Calculated properties

tetragonal Zr$_{2}$CB in P4/mmm by DFT (PBEsol) → crystal density 6.328 g cm⁻³, average nearest-neighbor distance 2.378 Å, unit-cell edge length a 3.366 Å, length of lattice vector c 4.756 Å, mean B-site bond distance (CN = 6) 2.379 Å
2H-aluminium phosphide by rev-vdW-DF2 → computed smallest direct gap 2.355 eV [measured: AlP (zincblende, F-43m): smallest direct gap 3.62 eV (298 K)]
FeCo2NiB4 in Pm, +1% biaxial strain in the (010) plane by PET-OMat-S (machine-learned potential) → E(ε) − E(0) 1.470 meV/atom, half-trace of the in-plane stress tensor (compression negative) 3.124 GPa
rhombohedral Sc$_{3}$HfIr$_{8}$ intermetallic in R3m by DFT (r2SCAN) → near-Fermi-level density of states (DOS, window half-width ≈ 0.4 eV) 0.732 states/eV per atom
Si7Ge in P-43m by DFT (PBEsol) → computed smallest direct gap 0.277 eV
monoclinic lead tungsten selenide PbWSe$_{4}$ in P2/m, fixed SnWSe$_{4}$ cell by r2SCAN+rVV10 → near-Fermi-level density of states (DOS, window half-width ≈ 0.2 eV) 0.299 states/eV per atom
trigonal Zn$_{4}$SSe$_{3}$ in P3m1 by AM05 → formation energy from the elements -0.62 eV per atom
CdSnO3 in Pnma by DFT (PBE) (remark: doubtful: it includes the strain energy of another functional's geometry) → relative energy E$_{rel}$ (reference: R3m structure) -195.3 meV/atom
tetragonal indium aluminum antimonide InAlSb$_{2}$ in P$\bar{4}$m2 by revPBE → elastic Debye temperature θ$_{D}$ 229.2 K
Hf$_{2}$S$_{2}$SeTe, 2D slab, -1.2% in-plane biaxial strain by DFT (PBE) → E(ε) − E(0) 3.336 meV/atom, mean normal membrane stress (tension positive) -1.032 N/m
germanium monoselenide, 2D slab by DFT (PBE) → computed energy band gap 1.22 eV
PtNiCu2 in C2/m by SevenNet-0 (machine-learned potential) → G$_{Hill}$ 52.29 GPa, VRH Young's modulus 143.9 GPa, isotropic Poisson ratio (VRH) 0.376, longitudinal wave speed c$_{L}$ in a polycrystal 4.601 km/s, polycrystalline transverse sound velocity 2.051 km/s, elastic Debye temperature θ$_{D}$ 295.1 K